First-principles data

## Mo(C₆H₆)₂ on Si-terminated tetragonal MoSi₂(112) with 19.4 preadsorbed Mo atoms per nm², in-plane cell area 1.65 nm²
optB88-vdW//rev-vdW-DF2 results
remark: the same calculation in rev-vdW-DF2 missed its lab check on clean surfaces; the surface itself rearranges; an adsorbed state may be short-lived
ΔE_ads (negative for stable adsorption): -6.34 eV

## gas-phase ligand-exchange reaction Mo(CH₂CHCH₂)₄ + AlH₃ → MoH(CH₂CHCH₂)₃ + AlH₂(CH₂CHCH₂)
ωB97M-V//ωB97X-D3(BJ) results
Eckart tunnelling factor κ at 100 °C for the highest TS: 1
Eckart tunnelling factor κ at 200 °C for the highest TS: 1
Eckart tunnelling factor κ at 300 °C for the highest TS: 1
Eckart tunnelling factor κ at 400 °C for the highest TS: 1

## amorphous 2:1:2 indium-gallium-zinc oxide, interstitial H (charge 0; as H on metal; nearest metals Zn at 1.7 Å, Zn at 2.0 Å, In at 3.1 Å, Ga at 3.1 Å and Zn at 3.3 Å)
DFT-HSE06 results
remark: not checked against measurements; a learned potential made the glass; the structure isn't a minimum in HSE06
E(q) − ½[E(q−1) + E(q+1)], positive when this form is never stable, hydride only at -1: 2.60 eV

## Ge(100)(2×1) with two F atoms per dimer (one on each Ge), etch step (*Ge)2GeF2 + H2O(g) → (*Ge)GeF2(OH) + *GeH (H2O breaking the Ge-Ge back bond; once the site has reacted with 1 F2), simulation cell of 1.28 nm²
HSE06-D3(BJ)//r2SCAN+rVV10 results
remark: r2SCAN+rVV10 missed its lab check on barriers
activation barrier relative to the adsorbed reactants: 1.59 eV
TS energy relative to isolated reactants: 0.93 eV
activation energy of the reverse reaction: 0.71 eV

## Ru(0001)-p(2×2)-O (θ = 1/4, hcp sites), F atom (bonded to C, and to Ru of the surface) of intact adsorbed CH2F2, coverage 0.99 × 10¹⁴ cm⁻²
PBEsol ΔSCF on r2SCAN+rVV10 geometries results
remark: its lab check passed, but had no case like this
BE(F 1s) relative to the Fermi edge with single-line experimental calibration: 686.74 eV

## Ga at a Σ = 19 (116)[1-10] symmetric tilt GB in body-centred cubic Mo, 1 solute atom per 0.61 nm²
DFT-r2SCAN results
remark: this method missed its lab check
segregation energy at the preferred site with respect to the substitutional position in bulk Mo (negative = exothermic): -1.06 eV

## InGaZnO4 (P2/m), N on O's site next to a vacancy of In, Ga and Zn ordered in rows, charge +1, spin 1/2, on the In site with 6 O at a mean 2.19 Å and the O site with 1 Ga and 3 In at a mean 2.15 Å, about C1 symmetry, nucleus: O with 1 N at 1.37 Å and 2 In at 2.21 to 2.26 Å, 1.37 Å from the atom with the most spin
DFT-HSE06 results
smallest-magnitude principal value of the ¹⁷O hyperfine tensor: 4.10 MHz
¹⁷O A-tensor eigenvalue of intermediate magnitude: 7.01 MHz
largest-magnitude principal value of the ¹⁷O hyperfine tensor: -70.4 MHz
core correction A_1c to the ¹⁷O Fermi-contact hyperfine coupling: 18.8 MHz

## bare Ir(111) surface, band of the bend of CH bonded to two C and Ir (mixed with the C-C stretch of CH bonded to two C and Ir; the 4th highest in wavenumber of 5 such; 4 modes per cell) at the reacting site after the step RuCp2 → Ru(C5H5)* + C5H5*, in-plane cell area of 1.0 nm²
DFT-PBEsol results
remark: not checked against measurements; the product may have lower forms
infrared intensity I_⊥ (per cell, field perpendicular to the surface plane): 0.1 km/mol

## wurtzite GaN, sulfur–vacancy complex (S(N)–V(Ga)), total magnetic moment 2 μB for q = 0 and 1 μB for q = -1
HISS results
remark: such values missed their lab check
Franck–Condon relaxation energy in charge state 0 after a vertical transition from charge state -1: 0.68 eV
S_HR in charge state 0, from the geometry of charge state -1: 15
effective phonon energy ħΩ in charge state 0, along the 0/-1 configuration coordinate: 40 meV
Franck–Condon relaxation energy in charge state -1 after a vertical transition from charge state 0: 0.72 eV
S_HR in charge state -1, from the geometry of charge state 0: 15
effective phonon energy ħΩ in charge state -1, along the 0/-1 configuration coordinate: 43 meV

## reaction in water with HF and Si(NH₂)₃(NHSi(OH)₃) as reactants and Si(NH₂)₄ and SiF(OH)₃ as products, non-ionized species at 1 mol·L⁻¹ in pure water, solvent not modeled explicitly
r2SCAN-D4/SMD//B3LYP-D4 results
remark: checked against only a few measurements; the continuum hydrates HF too weakly
G(products) − G(reactants) at 25 °C: -67.9 kJ mol⁻¹

## amorphous In-Ga-Zn oxide (In:Ga:Zn = 3:2:1), Ga atom (bonded to 5 O; 3.91 Å from the defect) at an O vacancy holding two H (charge +2; as one H on metal and a hydroxyl; the missing O was bonded to 2 In and 2 Ga; nearest metals Ga at 1.7 Å, In at 2.3 Å, In at 2.4 Å, Ga at 2.6 Å and In at 3.5 Å)
DFT-r2SCAN results
remark: not checked against measurements; a learned potential made the glass; without the cell's charged background, about 0.2 eV higher per unit of positive charge; with the core hole its sign may differ
ΔE_B(Ga 1s, initial state) with respect to the pristine-film Ga average: 0.06 eV
Ga 1s binding energy shift in the initial-state approximation, relative to the same atom without the defect: 0.15 eV

## Ti_Ni substitutional defect at the coincidence-site interface of NiAl(110) and cubic (3C) SiC(111) with Si termination, 1 solute per 1.16 nm², 10:14 surface unit cell match, twist angle 10.9°, SiC strain 1.4% and -0.6%
RPBE results
remark: the same calculation in r2SCAN missed its lab check; an idealized interface, with no sites tried inside the SiC; includes a transfer of charge that parted faces wouldn't have
ΔW_sep per solute atom (Rice-Wang), solute on the SiC fracture surface, negative for embrittlement: 1.19 eV

## SiO₂ (amorphous, OH surface density 4.1/nm²), etch step (*O)3SiF + HF(g) + iPrOH(g) → (*O)2SiF2 + *OH + CH3(CH(CH3)(OH))(g) (HF breaking the Si-O back bond, with iPrOH as the proton's relay), Si site, starting coordination 1 F (1.58 Å) + 3 O (1.60, 1.61, 1.63 Å), rupture of the 1.61 Å bond, lateral cell area 1.45 nm²
transition-state theory on RPBE//r2SCAN+rVV10 results
remark: r2SCAN+rVV10 missed its lab check on barriers; a higher saddle may lie on the way; one patch of a glass that a learned potential made; one site of one small amorphous model; the reference surface relaxed to a lower form; the surface is metastable, as it has a lower form
base-10 logarithm of the first-order rate constant in s⁻¹ for reaction of the adsorbed reactant at 25 °C: -7.8
base-10 logarithm of the first-order rate constant in s⁻¹ for reaction of the adsorbed reactant at 250 °C: 0.7
base-10 logarithm of the first-order rate constant in s⁻¹ for reaction of the adsorbed reactant at 600 °C: 5.3

## 4H-SiC, cobalt interstitial defect, 4H polytype, charge -1, atom: C with 4 Si at 1.87 to 1.89 Å, 4.8 Å from the defect
HSE06 ΔSCF on r2SCAN geometries results
remark: such values missed their lab check
C 1s BE shift referenced to the same crystallographic site in the pristine host: -0.38 eV
C 1s core-level binding energy shift relative to the average over C sites in the perfect crystal: -0.35 eV

## α-quartz GeO₂ (P3₁21, No. 152), fluorine–yttrium complex (F(O)–Y(Ge)), most favourable atomic arrangement for each defect charge
DFT-HSE06 results
remark: the supercell may bias an open shell's anisotropy; not checked against measurements
formation energy relative to the unstrained crystal at -1.5% hydrostatic volume strain, charge +1, Fermi energy at the valence band edge: 47 meV
formation energy relative to the unstrained crystal at +1.5% hydrostatic volume strain, charge +1, Fermi energy at the valence band edge: -50 meV
strain-induced shift in formation energy under -2% in-plane biaxial strain on (001), q = +1, E_F = E_VBM: 140 meV
strain-induced shift in formation energy under +2% in-plane biaxial strain on (001), q = +1, E_F = E_VBM: -124 meV
change in defect formation energy at -1% strain under uniaxial stress along [100] for charge state +1, most favorable orientation, Fermi level at the VBM: -26 meV
change in defect formation energy at +1% strain under uniaxial stress along [100] for charge state +1, most favorable orientation, Fermi level at the VBM: -62 meV

## amorphous Ga-Zn mixed oxide with a molar Ga-to-Zn ratio of 1:1, O atom (neighbours Ga at 1.83 Å (which has 4 O), Ga at 1.90 Å (4 O), Ga at 2.12 Å (4 O); 2.57 Å from the defect) at interstitial H (charge -1; as H on metal; nearest metals Ga at 1.5 Å, Zn at 2.1 Å, Ga at 2.7 Å, Zn at 2.9 Å and Ga at 3.1 Å)
HSE06 on r2SCAN geometries results
remark: such values missed their lab check; a learned potential made the glass; usually not the lowest form at this charge; includes a lasting rearrangement of the glass
NQCC C_Q for ¹⁷O: 5.70 MHz
electric-field-gradient (EFG) asymmetry η: 0.41